First-principles data

1. hydrogen-terminated silicon (111) surface with one H on each topmost atom, recoil ejection of H from the surface, kick along the outward normal to the H atom, which has 1 H-Si bond to the surface and is outermost, 1.15 nm² cell at 0 K: r2SCAN molecular dynamics (remark: not checked against measurements) estimated outward kinetic energy of the ejected H atom after a recoil of 3.642 eV 0.08 eV, estimated outward kinetic energy of the ejected H atom after a recoil of 5.208 eV 1.68 eV